Simulation summary

crystal; space group; case; method; remark; surface energy [J/m2]
GaAlNP; P3m1; (11-20) surface, 8.6 Å film; WC; doubtful: it includes the strain energy of another functional's geometry; 0.39